Computed values

With DFT-PBEsol, we obtain for Al1 B1 N2 (P3m1, no. 156) (+3% biaxial strain in the (0001) plane) a hole conductivity effective mass (directional harmonic mean) of 0.877 m₀, an E_strained − E_unstrained of 25.57 meV per atom and an average in-plane normal stress (+ tensile, − compressive) of 15.80 GPa.

Calculations on ordered PbZr0.5Ti0.5O3 (P4mm, no. 99) with DFT (LDA) yield a hole conductivity effective mass (directional harmonic mean) of 0.489 m₀.

Calculations on ordered In1.5Al0.5O3 (R3, no. 146) (+0.8% biaxial strain in the (0001) plane) with DFT-PBEsol (remark: doubtful) yield a hole conductivity effective mass (directional harmonic mean) of 2.497 m₀.

Calculations on C1 K1 N1 Te1 (Pbcm, no. 57) with LAK yield a hole conductivity effective mass (directional harmonic mean) of 1.472 m₀.

Calculations on N8 Pb1 Si5 (R-3m, no. 166) with DFT (r2SCAN) (remark: doubtful) yield a hole conductivity effective mass (directional harmonic mean) of 0.975 m₀.

Calculations on As6 Ga7 P1 (R3, no. 146) with DFT (r2SCAN) yield a hole conductivity effective mass (directional harmonic mean) of 0.137 m₀.

With r²SCAN+D4, we obtain for Mg1 S1 (P63mc, no. 186) (+3% biaxial strain in the (0001) plane, other dimensions held) a hole conductivity effective mass (directional harmonic mean) of 0.743 m₀.

With DFT-PBEsol, we obtain for CaMgTi2O6 (Imm2) a hole conductivity effective mass (directional harmonic mean) of 0.965 m₀.

When unstrained Si (Fd-3m) is measured, the hole mass is 0.537 m_e. Calculations on Si (C2/m, no. 12) (+3.6% uniaxial strain along [100], other dimensions held) with optB88-vdW yield a hole conductivity effective mass (directional harmonic mean) of 0.256 m₀.

Calculations on α-Si3N4 (P31c, no. 159) (+1.6% biaxial strain in the (11-20) plane) with GFN1-xTB (tight binding) (remark: doubtful) yield a hole conductivity effective mass (directional harmonic mean) of 2.406 m₀.

Calculations on La1 Nb2 O8 Sc1 (I-4, no. 82) (-3% uniaxial strain along [001]) with DFT-PBEsol yield a hole conductivity effective mass (directional harmonic mean) of 1.666 m₀, an E_strained − E_unstrained of 5.740 meV per atom and a σ (uniaxial, tension positive) of -4.867 GPa.

Calculations on Cl6 Cs1 Pt1 Rb1 (F-43m, no. 216) (at 4 GPa) with DFT-PBEsol yield a hole conductivity effective mass (directional harmonic mean) of 2.412 m₀.